Compound  Symmetry  System  Method  Remark  Result  lab value
NaPdMnF6  P42nm  -  DFT (r2SCAN)  -  maximum local spin moment 4.450 μB  -
Mn6SSe4Te  P3m1  lattice parameters set to Zn6SSe4Te values  hybrid DFT (HSE06)  -  maximum local spin moment 4.497 μB  -
CdCoPO5  C2  -  DFT (r2SCAN)  -  maximum local spin moment 2.920 μB  -
Ba2HfRuO6  P4/mmm  under biaxial strain of -0.8% in the (001) plane  HSE03  not the ground state; doubtful: the k-mesh, or the interpolation on it, may be too coarse  maximum local spin moment 1.537 μB  -
V6Rh7Ga16  Fm-3m  -  DFT-PBE  -  maximum local spin moment 1.830 μB  -
Na3Fe2F7  I4/mmm  -  PBE+U  -  maximum local spin moment 3.760 μB  -
FeZnO2  P4mm  -  HSE03  -  maximum local spin moment 3.370 μB  -
FeCoF4  Cmmm  -0.8% uniaxial strain along [010]  hybrid DFT (HSE06)  -  maximum local spin moment 3.731 μB  -
CdMn3Se4  P3m1  +2.4% biaxial strain in the (0001) plane, other dimensions held  DFT-PBE  -  maximum local spin moment 4.307 μB; E(ε) − E(0) 10.28 meV/atom; mean in-plane normal stress in the tension-positive convention 2.494 GPa  -
RbMg3MnF9  P-6c2  -  DFT (r2SCAN)  -  maximum local spin moment 4.640 μB  -
TiCrMn  Amm2  -  DFT-PBE  -  maximum local spin moment 0.000 μB  -
LiMnAs2O7  C2  -  DFT (r2SCAN)  -  maximum local spin moment 3.730 μB  -
MgFe2O4  I41/amd  +1.6% biaxial strain in the (100) plane  DFT-PBEsol  -  maximum local spin moment 3.703 μB; E(ε) − E(0) 4.117 meV/atom; mean in-plane normal stress in the tension-positive convention 4.163 GPa  MgFe2O4 (spinel, Fd-3m): ordered moment 3.89 μB (for Fe, Fe3+ on tetrahedral A site, 14 mol% Mg on A sites, neutron diffraction)
MnZnOS  P3m1  -2.25% uniaxial deformation along [0001]  HSE03  -  maximum local spin moment 4.559 μB  -
K2Fe2Ge2O7  Cm  -  PBE+U  -  maximum local spin moment 3.750 μB  -
Na4RuIrO6  C2  at 4 gigapascals  DFT-PBEsol  -  maximum local spin moment 1.151 μB  -
Mg2CrBiO6  Cmcm  -  DFT (r2SCAN)  -  maximum local spin moment 0.980 μB  -
Li2MnFeO4  P2  -  optB88-vdW  -  maximum local spin moment 3.517 μB  -
Gd3Cu4Ga4  Cm  -  PBE+U  -  maximum local spin moment 6.980 μB  -
FePS3  -  freestanding sheet  DFT-PBE  -  maximum local spin moment 3.400 μB  -
MnTe  I-4m2  at 3 gigapascals  RPBE  -  maximum local spin moment 3.894 μB  MnTe (NiAs type, P63/mmc) at ambient pressure: ordered moment 5 μB (for Mn)
Ni3SnO6  R3  -  PBE+U  -  maximum local spin moment 1.710 μB  -
Gd3Ag2P4  Pnnm  -  PBE+U  -  maximum local spin moment 6.880 μB  -
Sr2MnO4  I4/mmm  -  DFT (r2SCAN)  -  maximum local spin moment 2.405 μB  ordered moment 2.42 μB (K2NiF4 type, for Mn, along c, neutron diffraction)